Calculations on ZrNbSi in I4/mmm with GGA-PBEsol yield a volumetric mass density of 6.65 g/cm3, an energy above the lowest-energy combination of other phases of -32 meV per atom and a DOS(E_F) of 0.45 per eV per atom. Calculations on GeS2 in Fdd2 with r²SCAN yield a volumetric mass density of 2.82 g/cm3, an energy above the lowest-energy combination of other phases of -119 meV per atom and a cohesive energy of the solid of 3.66 eV/atom. As measured, GeS2 (Fdd2) has a density of 2.94 g/cm³ (orthorhombic, single crystal). As measured, GeS2 (phase not stated) has a cohesive energy of 3.63 eV per atom (heats of formation). With r²SCAN, we obtain for lithium manganese oxide (Li3MnO3) in P42/mnm a volumetric mass density of 2.98 g/cm3, an energy above the lowest-energy combination of other phases of 20 meV per atom and a cohesive energy of the solid of 4.44 eV/atom. With r²SCAN, we obtain for the Fe-Rh-Sn compound Fe4RhSn in P4/mmm a volumetric mass density of 9.11 g/cm3, an energy above the lowest-energy combination of other phases of 216 meV per atom, a cohesive energy of the solid of 4.51 eV/atom and a DOS(E_F) of 0.55 per eV per atom. Calculations on sulvanite-type NbCu3Te4 with r2SCAN+rVV10 yield a volumetric mass density of 6.40 g/cm3, an energy above the lowest-energy combination of other phases of -77 meV per atom and a cohesive energy of the solid of 3.98 eV/atom. Calculations on Mn3GeN in I4/mcm with r²SCAN yield a volumetric mass density of 6.66 g/cm3, an energy above the lowest-energy combination of other phases of 9 meV per atom, a cohesive energy of the solid of 4.06 eV/atom and a DOS(E_F) of 0.39 per eV per atom. With r²SCAN, we obtain for Ti3ON3 in I-43m a volumetric mass density of 4.49 g/cm3, an energy above the lowest-energy combination of other phases of 58 meV per atom, a cohesive energy of the solid of 6.54 eV/atom and a DOS(E_F) of 0.20 per eV per atom. Calculations on ScSbTe3 in Pnma with r2SCAN+rVV10 yield a volumetric mass density of 5.62 g/cm3, an energy above the lowest-energy combination of other phases of 21 meV per atom and a cohesive energy of the solid of 3.67 eV/atom. With r²SCAN, we obtain for Ba2LaNi3O7 in Pmmm a volumetric mass density of 6.54 g/cm3, an energy above the lowest-energy combination of other phases of 61 meV per atom, a cohesive energy of the solid of 5.38 eV/atom and a DOS(E_F) of 0.10 per eV per atom. Calculations on rubidium hafnium sulfide (Rb2HfS4) in Pbca with r2SCAN+rVV10 yield a volumetric mass density of 4.15 g/cm3, an energy above the lowest-energy combination of other phases of -18 meV per atom and a cohesive energy of the solid of 4.47 eV/atom. Calculations on thorium chromium silicide (ThCr2Si2) in I4/mmm with r²SCAN yield a volumetric mass density of 7.25 g/cm3, an energy above the lowest-energy combination of other phases of -164 meV per atom, a cohesive energy of the solid of 5.02 eV/atom and a DOS(E_F) of 0.33 per eV per atom. When it is measured, the density is 7.53 g/cm³ (ThCr2Si2 type, X-ray density, X-ray diffraction). Calculations on the Ca-Zn-Sn compound CaZnSn in P63/mmc with rev-vdW-DF2 yield a volumetric mass density of 5.13 g/cm3, an energy above the lowest-energy combination of other phases of 39 meV per atom and a DOS(E_F) of 0.20 per eV per atom. With r²SCAN, we obtain for stannite CdCu2SiTe4 in I-42m a volumetric mass density of 5.77 g/cm3, an energy above the lowest-energy combination of other phases of 10 meV per atom and a cohesive energy of the solid of 3.06 eV/atom. In the lab, it shows a density of 5.8811 g/cm³ (tetragonal, calculated from X-ray cell). With r2SCAN+rVV10, we obtain for lanthanum bismuth telluride (La4Bi2Te) in I-42d a volumetric mass density of 7.88 g/cm3, an energy above the lowest-energy combination of other phases of 47 meV per atom, a cohesive energy of the solid of 4.77 eV/atom and a DOS(E_F) of 0.99 per eV per atom. Calculations on Sr2Sc2Sn2O in I4/mmm with r²SCAN yield a volumetric mass density of 4.87 g/cm3, an energy above the lowest-energy combination of other phases of -38 meV per atom, a cohesive energy of the solid of 4.54 eV/atom and a DOS(E_F) of 0.05 per eV per atom. Calculations on sodium indium oxide (Na3InO3) in P-1 with r²SCAN yield a volumetric mass density of 3.62 g/cm3, an energy above the lowest-energy combination of other phases of 57 meV per atom and a cohesive energy of the solid of 3.62 eV/atom. Calculations on cadmium ruthenium oxide (CdRuO4) in P-1 with r²SCAN yield a volumetric mass density of 6.22 g/cm3 and a cohesive energy of the solid of 4.16 eV/atom. With r²SCAN, we obtain for the Y-Mg-Ni compound Y12MgNi6 in Im-3 a volumetric mass density of 5.12 g/cm3, an energy above the lowest-energy combination of other phases of 6 meV per atom, a cohesive energy of the solid of 4.41 eV/atom and a DOS(E_F) of 1.20 per eV per atom. With r²SCAN, we obtain for MgZrN2 in P3m1 a volumetric mass density of 4.70 g/cm3, an energy above the lowest-energy combination of other phases of 96 meV per atom and a cohesive energy of the solid of 5.76 eV/atom. With r2SCAN+rVV10, we obtain for chalcopyrite SnBeAs2 in I-42d a volumetric mass density of 5.24 g/cm3, an energy above the lowest-energy combination of other phases of -77 meV per atom and a cohesive energy of the solid of 3.62 eV/atom. With r²SCAN, we obtain for Ga8SbP7 in F-43m a volumetric mass density of 4.38 g/cm3, an energy above the lowest-energy combination of other phases of 43 meV per atom and a cohesive energy of the solid of 3.51 eV/atom. Calculations on Ca4MnO5 in I4/m with r2SCAN+U yield a volumetric mass density of 3.72 g/cm3 and an energy above the lowest-energy combination of other phases of 16 meV per atom. Calculations on the Co-Ir compound CoIr3 in I4/mmm with r²SCAN yield a volumetric mass density of 19.46 g/cm3, an energy above the lowest-energy combination of other phases of 3 meV per atom, a cohesive energy of the solid of 6.52 eV/atom and a DOS(E_F) of 0.73 per eV per atom. With r²SCAN, we obtain for yttrium copper arsenide (YCuAs2) in P4/nmm a volumetric mass density of 6.70 g/cm3, an energy above the lowest-energy combination of other phases of -22 meV per atom, a cohesive energy of the solid of 4.37 eV/atom and a DOS(E_F) of 0.21 per eV per atom.